[r²SCAN] Cr₂WV (P4/mmm): states at Fermi level with spin-orbit coupling = 0.52 per eV per atom, cohesive energy with spin-orbit coupling = 4.74 eV/atom
[r²SCAN] ZnAu₂Zr (Fm3̄m): states at Fermi level with spin-orbit coupling = 0.40 per eV per atom